Calculated properties

process Pd(OAc)2(g) + e⁻ → Pd(OAc)(g) + OAc⁺(g, rearranged) + 2e⁻ by PBE0-D3(BJ)//ωB97X-D3(BJ) (remark: not checked against measurements) => Eth (thermochemical, 0 K) 11.20 eV
the gas-phase dissociative electron attachment e⁻ + MoOCl(NMe2) → MoO(NMe2)⁻ + Cl by ωB97M-V//ωB97X-D3(BJ) (remark: not checked against measurements; a ground state's spin is unsure) => Eth (thermochemical, 0 K) 3.63 eV
the gas-phase dissociative ionization e⁻ + AlMe2(NMe3) → AlMe(NMe3) + CH3⁺ + 2 e⁻ by r²SCAN-D4//ωB97X-D3(BJ) (remark: not checked against measurements) => Eth (thermochemical, 0 K) 12.57 eV
O-loss channel forming Ge(OH)⁻ in DEA to gaseous GeO(OH) by B2GP-PLYP-D3(BJ)//ωB97X-D3(BJ) (remark: not checked against measurements) => Eth (thermochemical, 0 K) 3.39 eV
Br⁻ formation from gaseous GeH2Br2 by electron-induced ion-pair dissociation, leaving GeH2Br⁺ by B2GP-PLYP-D3(BJ)//ωB97X-D3(BJ) (remark: not checked against measurements) => Eth (thermochemical, 0 K) 8.01 eV
gas-phase dissociative ionization e⁻ + Si(O)Me2 → Si(O)Me⁺ + CH3 + 2 e⁻ by CCSD(T)//ωB97X-D3(BJ) (remark: not checked against measurements) => Eth (thermochemical, 0 K) 11.74 eV
the gas-phase ion-pair formation e⁻ + Rh(SiH3)(CO)3 → Rh(CO)3⁻ + SiH3⁺ + e⁻ by PBE0-D3(BJ)//ωB97X-D3(BJ) (remark: not checked against measurements) => Eth (thermochemical, 0 K) 8.69 eV
the gas-phase dissociative ionization e⁻ + ScCl3(C2H4) → ScCl2(C2H4)⁺ + Cl + 2 e⁻ by ωB97M-V//ωB97X-D3(BJ) (remark: not checked against measurements) => Eth (thermochemical, 0 K) 11.64 eV
O-loss channel forming AsBr3⁻ in DEA to gaseous AsOBr3 by B2GP-PLYP-D3(BJ)//ωB97X-D3(BJ) (remark: not checked against measurements) => Eth (thermochemical, 0 K) 1.03 eV
gas-phase dissociative electron attachment e⁻ + Mo(NtBu)H2 → MoH2 + NtBu⁻ by ωB97M-V//ωB97X-D3(BJ) (remark: not checked against measurements) => Eth (thermochemical, 0 K) 4.11 eV
gas-phase EI fragmentation pathway IrClBr + e⁻ → IrCl + Br⁺ + 2e⁻ by r²SCAN-D4//ωB97X-D3(BJ) (remark: not checked against measurements; includes a large, rough spin-orbit shift) => Eth (thermochemical, 0 K) 15.50 eV
gas-phase EI fragmentation pathway SiBrI + e⁻ → SiI + Br⁺ + 2e⁻ by r²SCAN-D4//ωB97X-D3(BJ) (remark: not checked against measurements) => Eth (thermochemical, 0 K) 15.45 eV
Cl-loss channel forming AlCl(NH2)⁻ in DEA to gaseous AlCl2(NH2) by CCSD(T)//ωB97X-D3(BJ) (remark: not checked against measurements) => Eth (thermochemical, 0 K) 3.37 eV
gas-phase ion-pair formation e⁻ + Rh(chd) → Rh⁻ + chd⁺ + e⁻, chd: 1,3-cyclohexadiene by PBE0-D3(BJ)//ωB97X-D3(BJ) (remark: not checked against measurements; an atom's spin-orbit lowering may be too small) => Eth (thermochemical, 0 K) 8.84 eV
the gas-phase ion-pair formation e⁻ + Cu(acac)(NCMe) → Cu(acac)⁻ + MeCN⁺ + e⁻, NCMe: acetonitrile, acac: acetylacetonato by r²SCAN-D4//ωB97X-D3(BJ) (remark: not checked against measurements) => Eth (thermochemical, 0 K) 12.64 eV
gas-phase EI fragmentation pathway TaCl(OH) + e⁻ → Ta(OH) + Cl⁺ + 2e⁻ by PBE0-D3(BJ)//ωB97X-D3(BJ) (remark: not checked against measurements; a ground state's spin is unsure) => Eth (thermochemical, 0 K) 18.30 eV